Q: What does GGA-PBEsol give for Cu1 Ga1 V2 (P2$_1$/m, no. 11)?
A: The near-Fermi-level density of states (DOS, window half-width ≈ 0.2 eV) is 0.617 states/eV per atom, the G$_{VRH}$ is 62.32 GPa, the aggregate Young's modulus Y (VRH) is 165.8 GPa, the Poisson's ratio (Hill) is 0.330, the longitudinal acoustic velocity (polycrystalline average) is 5.711 km/s and the v$_t$ (polycrystal) is 2.877 km/s.

Task: estimate the HSE result for Al1 H6 Nd1 (R$\bar{3}$m, no. 166).
Answer: near-Fermi-level density of states (DOS, window half-width ≈ 0.2 eV) 0.360 states/eV per atom, DOS spin polarization near E$_F$ 100 % and largest single-site spin moment (m$_{max}$) 2.958 Bohr magnetons